DFT results

Formula  Symmetry  Case  Theory  Formation energy [eV per atom]
Cs4SiBr3  I-43m  -  DFT (r2SCAN)  -1.53
digold sulfide  P4/nmm  no spin  r2SCAN+rVV10  0.07